Compound; Space group; System; Theory; Remark; Result
Ir5RhAl6(0 1 0) surface; Cmmm; film thickness 19.0 Å; r2SCAN; -; electron work function 5.1 eV
SrAgIn2Sn; I4mm; Ag_i^{×}, cell size N_atoms = 25; r2SCAN+SOC; -; electronic density of states near the Fermi level (within about 0.4 eV) 0.248 states/eV per atom
copper(I) dicyanamide; Cmcm; -; r2SCAN+D3(BJ)-ATM; doubtful: it includes the strain energy of another functional's geometry; formation enthalpy 0.3 eV atom⁻¹
CrCo5(0 1 0) surface; Amm2; film thickness 3.7 Å; MACE-MPA-0 (machine-learned potential); -; γ_surf 2.6 J m-2